Hf2Te2Se5S3 in P1, triclinic
functional: HSE06+D3(BJ)
remark: doubtful: it includes the strain energy of another functional's geometry
excess enthalpy over a mechanical mixture of C2/m HfTeSe4 and C2/m HfTeS4: -3.038 meV per atom